crystal & symmetry & system & method & remark & result \\
\hline
gaseous Fe(allyl)2 & - & name: bis(allyl)iron & PBE0-D3(BJ)//ωB97X-D3(BJ) & not checked against measurements & vertical ionization energy 6.96 eV; adiabatic ionization energy (the cation is rearranged) 6.25 eV \\
MoO2I2* + Zn* → MoO2I* + ZnI* on Mo(110) & - & - & harmonic transition-state theory on optB88-vdW//rev-vdW-DF2 & the same calculation in rev-vdW-DF2 missed its lab check on barriers; the barrier may be too low, as DFT didn't follow the whole path & log10 of the forward rate constant in s⁻¹ (200 °C, per site at unit coverages) 2.0; log10 of the forward rate constant in s⁻¹ (300 °C, per site at unit coverages) 3.9; log10 of the forward rate constant in s⁻¹ (400 °C, per site at unit coverages) 5.2 \\
hydroxylated α-Al2O3(0001), with 15.3 bridging OH per nm² & - & reaction O-H* + O-Zr(NMe2)3* → (O)2Zr(NMe2)2* + HNMe2 (later ligand exchange; following O-H* + Zr(NMe2)4 → O-Zr(NMe2)3* + HNMe2; the grafted Zr is bonded to one O and two OH of the surface), 1.37 nm² cell & RPBE//r2SCAN+rVV10 & r2SCAN+rVV10 missed its lab check on barriers & activation barrier 0.19 eV; reverse barrier (from the adsorbed products) 0.34 eV; overall barrier (largest rise from any state to a later one, desorption included) 0.19 eV \\
a shorted capacitor of wurtzite AlN (0001) between Co-ended CoAl(001) electrodes & - & 8 cation planes thick, CsCl-type CoAl strained to fit the film, abrupt single-domain model, planes counted from the interface that the polarization points away from & r2SCAN+rVV10 & not checked against measurements & out-of-plane polar cation-anion offset in cation plane 7 0.58 Å; out-of-plane polar cation-anion offset in cation plane 8 0.61 Å \\
shorted metal-ferroelectric-metal structure of Pca2_1 Hf0.5Zr0.5O2(111) with Co(0001) as top and bottom electrodes & - & 6 cation planes thick, ordered alloy, hcp Co strained to fit the film, abrupt single-domain model, polarization counted from cubic fluorite & r2SCAN+rVV10 & the same calculation in HSE06 missed its lab check & electron barrier (interface that the polarization points away from) 1.55 eV; electron barrier (interface that the polarization points toward) 1.54 eV; hole barrier (interface that the polarization points away from) 3.04 eV; hole barrier (interface that the polarization points toward) 3.06 eV \\
amorphous oxide of In and Ga in the atomic ratio 1:2 & - & nearest metal to an H on metal at an O vacancy holding one H (charge -1; with two electrons trapped on metals) & LAK ΔSCF on r2SCAN geometries & not checked against measurements; a learned potential made the glass; some sites may ionize in a larger cell; most sites are probably less stable than at charge +1 & scatter (1σ) of the core-level Ga 2p binding-energy shift (over 4 sites where that is Ga) 0.34 eV \\
second intermediate in the aqueous cleavage of the Si-O bond of Si(OSiH3)2F-OSiH3 (a cluster model of SiO2) by F⁻ & - & 3 further explicit waters, etchant at 1 mol/L, associative path; at this point: adduct & B3LYP-D4/C-PCM & - & Si-O distance (bond to the leaving group) 1.722 Å \\
tetragonal PbTiO3 & P4mm & As on O's site, on the 1b site with 1 Ti neighbours at a mean 1.76 Å & r2SCAN with HSE06 band edges & an unsure finite-size correction; the host's gap is unsure; this method missed its lab check & transition level above valence band (+5/+3) 1.18 eV; transition level below conduction band (+5/+3) 1.88 eV \\